fluorinated m-HfO2(-111) at a coverage of 18.3 F atoms nm⁻², surface F atom (bonded to 2 Hf; 0.3 Å below the adsorbate-free surface's top heavy atom; one of 2 alike) beside intact adsorbed TaCl5, adsorption density 0.76 nm⁻² by PBEsol ΔSCF on r2SCAN+rVV10 geometries (remark: its lab check passed, but had no case like this; the surface is metastable, as it has a lower form; partly dissociated, with a bond stretched by over 18%; a bond of the surface opens) => binding energy Eb of the fluorine 1s level with respect to the vacuum level of the surface without adsorbates (calibrated to one measured line) 692.00 eV